Simulation summary

compound & symmetry & functional & critical temperature T$_{c}$ (Coulomb pseudopotential μ* = 0.10) [K] & critical temperature T$_{c}$ (Coulomb pseudopotential μ* = 0.16) [K] \\
\hline
Cu1 Ge2 Pd1 Sr1 & I$\bar{4}$m2 & r2SCAN & 3.0 & 1.4 \\
YRhSi & Pnma & r2SCAN & 0.63 & 0.00 \\
B2 TiBe & - & r2SCAN & 0.00 & 0.00 \\
La3 Ni1 Pd2 Sn3 & P$\bar{6}$2m & r2SCAN & 0.00 & 0.00 \\